Calculated properties

Compound & Space group & Case & Method & Volume [Å³/atom] \\
\hline
ordered Na$_{0.5}$Li$_{0.5}$RuSe$_{3}$ & C2, No. 5 & - & PBEsol & 20.6 \\
MgBi$_{2}$O$_{4}$ & C2/m, No. 12 & at 4.5 GPa & PBEsol & 13.3 \\